Simulation summary

Q: What does DFT-PBEsol give for the band of the symmetric Si-H stretch of SiH2 bonded to Cl and Si (one mode per cell) at the reacting site after the step SiH2Cl2(g) → SiH2Cl* + Cl* (at two bonded surface atoms (bare Si and bare Si)) on otherwise H-terminated Si(110) (simulation cell of 1.3 nm²) (remark: not checked against measurements; the product may have lower forms)?
A: The infrared intensity per cell for polarization perpendicular to the surface is 0.6 km/mol.

Task: estimate the DFT-PBEsol result for the band of the umbrella of CH3 bonded to Si (3 modes per cell) at the reacting site after the step N-H* + SiMe3(NMe2) → N-SiMe3* + HNMe2 on (101) surface of α-cristobalite SiO2 with 4.9 NH2 groups per nm² (simulation cell of 1.6 nm²) (remark: not checked against measurements; one of several forms of this termination; the product may have lower forms).
Answer: infrared intensity per cell for polarization perpendicular to the surface 46 km/mol